r2SCAN meta-GGA run on LaNi3Cu2 (Cmmm) finished: computed Eg = 0.00 eV; vs expt.: LaNi3Cu2 (Haucke compound, P6/mmm): band gap = 0 eV (a metal, no gap)
HSE06 hybrid DFT run on NaCaBiO3 (C2/c, monoclinic) finished: computed Eg = 3.08 eV
r2SCAN meta-GGA run on HfZrTiNi4As4 (Pm) finished: Vzz at the Hf nucleus = -8.39 ×10²¹ V/m², hafnium electric field gradient (EFG) asymmetry parameter = 0.10, magnitude of CQ(Hf) = 683 MHz, highest Hf NQR frequency = 146 MHz, Vzz at the Zr nucleus = -3.31 ×10²¹ V/m², zirconium electric field gradient (EFG) asymmetry parameter = 0.29
r2SCAN meta-GGA run on Nb3Mn8Zn (Cm, monoclinic) finished: C11 = 205 GPa, C12 = 16.3 GPa, C13 = 44.8 GPa, C22 = 200 GPa, C23 = 21.7 GPa, C33 = 229 GPa